DFT results

Mg8Hg3TcTe12 (P1, triclinic) / r2SCAN+rVV10 / modulus of elasticity in shear: 12 GPa / elastic modulus: 33 GPa
CsSc3O5 (Pnma, orthorhombic) / r2SCAN+rVV10 / modulus of elasticity in shear: 50 GPa / elastic modulus: 130 GPa